Simulation summary

ordered Ge$_{0.4}$Sn$_{0.6}$ (R3m, no. 160), +4.5% biaxial strain in the (0001) plane; PBEsol; lowest optical-branch frequency at the BZ center (negative for an imaginary mode) 27.98 cm-1
K$_2$Na$_2$Te$_4$Ti (C222, no. 21), -2% biaxial strain in the (100) plane; HSE06; calculated electronic band gap 2.10 eV
CdMgSSe (Pm, no. 6); r²SCAN; density ρ 3.999 g/cm³; nearest-neighbor distance averaged over all atoms 2.508 Å; cell length a 6.791 Å; unit-cell parameter b 4.188 Å; unit-cell parameter c 7.236 Å; lattice parameter β (conventional cell) 90.04 degrees
CN$_3$Nb$_2$Ti$_2$ (Amm2, no. 38); HISS; calculated electronic band gap 0.00 eV
BeHg$_2$Te$_4$Zn (Pmm2, no. 25); r²SCAN; lowest optical-branch frequency at the BZ center (negative for an imaginary mode) 25.49 cm-1
Au$_5$Sn$_2$ (P4/mmm, no. 123); r²SCAN; density ρ 14.20 g/cm³; nearest-neighbor distance averaged over all atoms 2.867 Å; cell length a 4.170 Å; unit-cell parameter c 8.223 Å; average first-shell bond length around the Au site 2.966 Å
AuCNb$_2$ (P6$_3$/mmc, no. 194); PBEsol+DMFT; max. long-lived d moment (PM state) 0.046 μB; highest instantaneous on-site magnetic moment of the d electrons 1.694 μB; mass enhancement factor 1.074
AlF$_6$Fr$_2$Na (Fm-3m, no. 225); LDA+SOC (remark: without LO-TO splitting); highest phonon wavenumber at q = 0 (without LO–TO splitting) 535 cm-1